DFT results

| compound | symmetry | case | functional | result |
|---|---|---|---|---|
| MnZnTiO4 | Imma | -0.75% uniaxial strain along [001] | DFT-PBE | density of states within about 0.4 eV of the Fermi energy 0.324 states/eV per atom; spin polarisation of the electronic states near the Fermi level 48.05 %; maximum local spin moment 3.837 μB; strain energy per atom 0.316 meV/atom; uniaxial normal stress (compression negative) -0.923 GPa |
| wurtzite aluminium antimonide | P63mc | - | DFT (r2SCAN) | E − EZB 8.39 meV/atom |